DFT results

At the r²SCAN level, Ti$_{3}$Nb$_{2}$Pd [#123] shows an electronic density of states near the Fermi level (within about 0.2 eV) of 1.272 states/eV per atom, a polarization-averaged intraband plasma energy of 4.806 eV, an intraband plasma energy for polarisation parallel to the basal plane of 5.548 eV, a Drude plasma energy ħω_p along the c axis of 2.780 eV, an orientation-averaged ρλ product of 7.558 10⁻¹⁶ Ω m² and an ab-plane ρ × λ of 5.706 10⁻¹⁶ Ω m².